Computed values

According to r²SCAN, TiMoCo4 in R-3m (remark: doubtful) has a volume of 12 Å³ per atom.
According to PET-OMat-S (machine-learned potential), PdPtTe2 in Pmmm (+1.5% uniaxial strain along [001]) has a volume of 27 Å³ per atom.
At the GGA-PBE level, monoclinic CoTiNi2Ge4 in Pm, no. 6 shows a volume of 15 Å³ per atom.
At the MACE-MPA-0 (machine-learned potential) level, InSc2N3 in P-3m1 shows a volume of 12 Å³ per atom.
According to PET-OMAD-S (machine-learned potential), orthorhombic ordered Mg0.2Hg0.6Zn0.2Te in Imm2, no. 44 (+1.5% biaxial strain in the (100) plane) has a volume of 33 Å³ per atom.
At the PET-OMat-S (machine-learned potential) level, TiNbAlC in P-3m1 (+2.4% uniaxial strain along [1-100]) shows a volume of 15 Å³ per atom.
At the r²SCAN level, tetragonal Sr3HfTiO7 in I4mm, no. 107 (-1% biaxial strain in the (110) plane) shows a volume of 14 Å³ per atom.
According to GGA-PBE, cubic ordered Mg0.75Zn0.25O in Pm-3m, no. 221 (+0.5% uniaxial strain along [110]) has a volume of 10 Å³ per atom.